Simulation summary

Formula & Space group & Functional & Mean Bader charge (Sc) [e] & Mean Bader charge (Mg) [e] \\
\hline
cubic Mg$_5$Sc$_3$ & Im$\bar{3}$m & r²SCAN & 0.82 & -0.49 \\